thermal ALD of CoSi2 on Co/Si-terminated CoSi2(110) from Co(tmeda)Cl2, then SiCl4, then H2, doses: 10 Pa for 2 s then 100 Pa for 10 s then 100 Pa for 10 s, with 5 s purges, tmeda: tetramethylethylenediamine / a mean-field microkinetic model on rev-vdW-DF2 (worse than guessing on published processes) (remark: this model missed its lab check; growth from the precursor alone may be false; the model has no sink for the precursor's carbon, so any that stays limits growth; self-limited growth, off the film's composition, with solid C favoured) / net number of Co atoms deposited per unit area per cycle at 200 °C 0.19 atoms/nm² / net number of Si atoms deposited per unit area per cycle at 200 °C 0.16 atoms/nm²